Calculated properties

Within HSE06 on r2SCAN geometries, an In atom (neighbours O at 2.03, 2.09, 2.14, 2.19 and 2.34 Å; H at 2.29 Å; nearest metal Ga at 2.99 Å; 2.29 Å from the defect) at interstitial H (charge 0; as H on metal; nearest metals In at 2.3 Å, Ga at 3.1 Å, In at 3.1 Å, Zn at 3.2 Å and In at 3.2 Å) in InGaZnO4 in a low-density amorphous state at 5.24 g/cm³ (remark: a learned potential made the glass; this form is never the stable one in HSE06) is found to have an atomic s spin population ρs in the PAW sphere of -0.008 electrons, an atomic p spin population (PAW sphere) of 0.001 electrons and a d-orbital spin population in the atom's PAW sphere of 0.011 electrons.